DFT results

[HSE06 hybrid DFT] beta-silicon nitride, pair made of a magnesium atom occupying a silicon lattice site and interstitial hydrogen, charge 0, spin 1/2, about Cs symmetry, nucleus: Si with 4 N at 1.72 to 1.74 Å, 1.74 Å from the atom with the most spin (remark: the isotropic part lacks core polarization): isotropic part of the ²⁹Si hyperfine tensor = 27.4 MHz, ²⁹Si dipolar hyperfine coupling T (A∥ = a_iso + 2T) = -0.22 MHz
[DD-PBE0 on HSE06 geometries] silicon, substitutional technetium dopant, charge +1, spin 1, about Td symmetry, nucleus: Si with 4 Si at 2.35 to 2.37 Å, 3.89 Å from the atom with the most spin, mean of 12 alike (remark: not fully relaxed; the isotropic part lacks core polarization): isotropic part of the ²⁹Si hyperfine tensor = -10.3 MHz, ²⁹Si dipolar hyperfine coupling T (A∥ = a_iso + 2T) = -1.59 MHz
[r²SCAN on HSE06 geometries] zinc-blende GeSi in F-43m, no. 216, pair made of a phosphorus atom occupying a silicon lattice site and interstitial hydrogen, an ordered alloy, charge +1, spin 1/2, about C3v symmetry, nucleus: Si with 4 Ge at 2.38 to 2.40 Å, 6.57 Å from the atom with the most spin, mean of 3 alike (remark: this charge is never the stable one; rough, as it's sensitive to the k-mesh; the isotropic part lacks core polarization): isotropic part of the ²⁹Si hyperfine tensor = -11.8 MHz, ²⁹Si dipolar hyperfine coupling T (A∥ = a_iso + 2T) = 0.36 MHz
[HSE06 hybrid DFT] 3C-SiC in F-43m, O on C's site next to a vacancy of C, 3C polytype, charge +1, spin 1/2, about Cs symmetry, nucleus: Si with 2 C at 2.02 Å and 3 Si at 2.35 to 2.63 Å, 2.63 Å from the atom with the most spin (remark: the isotropic part lacks core polarization): isotropic part of the ²⁹Si hyperfine tensor = 96.1 MHz, ²⁹Si dipolar hyperfine coupling T (A∥ = a_iso + 2T) = -8.59 MHz
[PBEsol on HSE06 geometries] alpha-quartz SiO2 in P3221, C on Si's site next to a vacancy of Si, charge -3, spin 1/2, about C1 symmetry, nucleus: Si with 4 O at 1.60 to 1.64 Å, 1.6 Å from the atom with the most spin (remark: HSE06, which gave the structure, may spread the hole too far; the isotropic part lacks core polarization): isotropic part of the ²⁹Si hyperfine tensor = 27.6 MHz, ²⁹Si dipolar hyperfine coupling T (A∥ = a_iso + 2T) = -2.40 MHz
[r²SCAN on HSE06 geometries] orthorhombic disilicon dinitride oxide in Cmc21, no. 36, pair made of an oxygen antisite on the nitrogen site and interstitial hydrogen, charge -1, spin 1/2, about C1 symmetry, nucleus: Si with 1 O at 1.76 Å, 3 N at 1.77 to 1.82 Å and 1 Si at 2.48 Å, with the most spin (remark: this charge is never the stable one; the isotropic part lacks core polarization): isotropic part of the ²⁹Si hyperfine tensor = -467 MHz, ²⁹Si dipolar hyperfine coupling T (A∥ = a_iso + 2T) = -28.4 MHz